Computed values

R-3m NaYS2(0001) on I4/mmm Cs2HgO2(110) / r2SCAN+rVV10 with HSE06 band edges / valence band offset of the film with respect to the substrate 0.172 eV / conduction band offset of the film with respect to the substrate -0.0542 eV